Crystal  Symmetry  Method  Ordinary index n_o at 589 nm (E ⊥ c)  Refractive index along the c axis at 589 nm
Fr4PtS  P4/mmm, tetragonal  r2SCAN shifted to the HSE06 gap + spin-orbit coupling  2.44  2.47